Li3BN2 (C2/m) was studied in r²SCAN+rVV10, where its energy above competing phases equals 31 meV/atom and its cohesive energy equals 4.41 eV/atom.
Within r²SCAN+U, Fe4KO7 (P312) is found to have an energy above competing phases of 28 meV/atom and a states at Fermi level of 0.28 per eV per atom.
Within r²SCAN, PdRh2NiMn4 (P4/mmm) is found to have an energy above competing phases of 19 meV/atom and a states at Fermi level of 0.36 per eV per atom.
Within r²SCAN, W2Sr2Ba2Rb2O11 (C2) is found to have an energy above competing phases of 23 meV/atom.
Within r²SCAN+U, CrFe3O6 (R32) is found to have an energy above competing phases of 10 meV/atom.
Ti8O11 (P1) was studied in r²SCAN+U, where its energy above competing phases equals 48 meV/atom.
CH3PCl3 (P1) was studied in r²SCAN+D4, where its energy above competing phases equals 7 meV/atom.
Within r²SCAN+U, Ni2KCsF6 (P4/mmm) is found to have an energy above competing phases of 32 meV/atom.
Zr5S9Cl2 (C2/m) was studied in r²SCAN+rVV10, where its energy above competing phases equals 40 meV/atom.
Bi4Zn3MgBa2 (C222) was studied in r²SCAN+rVV10, where its energy above competing phases equals 54 meV/atom.
Within r²SCAN, Cu2MgSi2 (I4/mmm) is found to have an energy above competing phases of 80 meV/atom.
Within r²SCAN, LuSbO4 (C2/c) is found to have an energy above competing phases of 43 meV/atom.
Al2MnNiO6 (R3) was studied in r²SCAN+U, where its energy above competing phases equals 18 meV/atom.
Within r²SCAN+rVV10, BiMn2Sr2As3 (Imm2) is found to have an energy above competing phases of 6 meV/atom.
Within r²SCAN+rVV10, NaSiO3H (P1) is found to have an energy above competing phases of 15 meV/atom.
BeCu2O3 (I-4m2) was studied in r²SCAN, where its energy above competing phases equals 35 meV/atom.